{"formula": "perovskite polymorph of NaTaO3", "case": "monodomain (110) epilayer at 0 K, -2% equibiaxial strain, Pnma, pseudocubic a ≤ b, fixed-strain boundary conditions", "xc": "r²SCAN+rVV10 with PBEsol's Born charges and ε∞", "remark": "this method missed its lab check; the soft mode is very sensitive to the pseudopotentials", "permittivity between fields of ±1 MV/cm (normal to the film)": 136, "polarization induced by 1 MV/cm (normal to the film) [μC/cm²]": 11.93, "energy density stored at 1 MV/cm (normal to the film) [J/cm³]": 5.49}
{"formula": "rutile TiO2 with 1 Y for Ti and 1 Cl for O in 16 formula units", "case": "lowest arrangement found, stress-free, space group Cm, the ideal rutile cell's axes a ≤ b, single domain at 0 K and fixed strain", "xc": "r²SCAN+rVV10 with PBEsol's Born charges and ε∞", "remark": "this method missed its lab check; the rutile cell can't hold a distortion that may lower it; the cell is polar, so this may be a frozen ferroelectric's response; undoped rutile TiO2 comes out much too soft", "permittivity between fields of ±1 MV/cm (along b)": 103, "polarization induced by 1 MV/cm (along b, in the stiffer sense) [μC/cm²]": 8.90, "energy density stored at 1 MV/cm (along b, in the stiffer sense) [J/cm³]": 4.12, "polarization induced by 1 MV/cm (along b, in the softer sense) [μC/cm²]": 9.14, "energy density stored at 1 MV/cm (along b, in the softer sense) [J/cm³]": 4.26}
{"formula": "(Y, Nb) co-doped BaZrO3 perovskite (1 Y and 1 Nb on Zr sites per 8 f.u.)", "case": "lowest-energy ordering found, zero-stress cell, space group P4/m, pseudocubic lattice parameters a ≤ b ≤ c, single domain at 0 K under fixed strain", "xc": "DFT-PBEsol", "remark": "not checked against measurements", "permittivity between fields of ±1 MV/cm (along b)": 92.0, "polarization induced by 1 MV/cm (along b) [μC/cm²]": 8.05, "energy density stored at 1 MV/cm (along b) [J/cm³]": 3.36}
{"formula": "rutile-structured TiO2 with Ti-site co-substitution of 2 Sc and 1 Mo per 16-f.u. supercell", "case": "lowest-energy arrangement found, fully relaxed cell, space group Fmm2, ideal rutile cell axes a ≤ b, monodomain at 0 K, strain held fixed", "xc": "r²SCAN+rVV10 with PBEsol's Born charges and ε∞", "remark": "this method missed its lab check; the rutile cell can't hold a distortion that may lower it; functionals give different space groups; the cell is polar, so this may be a frozen ferroelectric's response; undoped rutile TiO2 comes out much too soft", "permittivity between fields of ±1 MV/cm (along c)": 262, "polarization induced by 1 MV/cm (along c) [μC/cm²]": 23.10, "energy density stored at 1 MV/cm (along c) [J/cm³]": 8.58}
{"formula": "perovskite SrZrO3 with 2 N substituting for O and 1 O vacancy per 8 formula units", "case": "0 K clamped monodomain response, lowest-energy atomic arrangement found, zero-stress geometry in P1, axes apc ≤ bpc ≤ cpc", "xc": "DFT-PBEsol", "remark": "not checked against measurements; the cell is polar, so this may be a frozen ferroelectric's response", "permittivity between fields of ±1 MV/cm (along b)": 38.0, "polarization induced by 1 MV/cm (along b, in the stiffer sense) [μC/cm²]": 3.27, "energy density stored at 1 MV/cm (along b, in the stiffer sense) [J/cm³]": 1.63, "polarization induced by 1 MV/cm (along b, in the softer sense) [μC/cm²]": 3.28, "energy density stored at 1 MV/cm (along b, in the softer sense) [J/cm³]": 1.63}
{"formula": "(111) BaTiO3/BaZrO3 perovskite SL", "case": "layering 3/1 (cation planes), stress-free, SG P1, pseudocubic frame with a ≤ b ≤ c, single-domain, 0 K, clamped lattice", "xc": "DFT-PBEsol", "remark": "the same calculation in r2SCAN+rVV10 missed its lab check; functionals give different space groups; seems to include a switch that may be irreversible; the cell is polar, so this may be a frozen ferroelectric's response", "permittivity between fields of ±1 MV/cm (normal to the layers)": 159, "polarization induced by 1 MV/cm (normal to the layers, in the stiffer sense) [μC/cm²]": 8.38, "energy density stored at 1 MV/cm (normal to the layers, in the stiffer sense) [J/cm³]": 4.13, "polarization induced by 1 MV/cm (normal to the layers, in the softer sense) [μC/cm²]": 19.60, "energy density stored at 1 MV/cm (normal to the layers, in the softer sense) [J/cm³]": 5.54}
{"formula": "perovskite SrZrO3 with 2 interstitial H and 1 Sr vacancy in 8 formula units", "case": "lowest arrangement found, stress-free, space group Pm, pseudocubic axes a ≤ b ≤ c, single domain at 0 K and fixed strain", "xc": "DFT (LDA)", "remark": "not checked against measurements; the cell is polar, so this may be a frozen ferroelectric's response", "permittivity between fields of ±1 MV/cm (along b)": 32.4, "polarization induced by 1 MV/cm (along b) [μC/cm²]": 2.78, "energy density stored at 1 MV/cm (along b) [J/cm³]": 1.38}
{"formula": "BaZrO3 perovskite with 2 Al on Zr sites and 1 oxygen vacancy per 8 f.u.", "case": "most stable configuration found, relaxed to zero stress, Amm2, apc ≤ bpc ≤ cpc, single-domain at 0 K, fixed strain", "xc": "DFT-PBEsol", "remark": "not checked against measurements", "permittivity between fields of ±1 MV/cm (along c)": 52.2, "polarization induced by 1 MV/cm (along c) [μC/cm²]": 4.53, "energy density stored at 1 MV/cm (along c) [J/cm³]": 2.23}